{"compound": "Sc6Sn2As", "space_group": "P-62m", "method": "r2SCAN", "formation energy [eV atom⁻¹]": -0.79}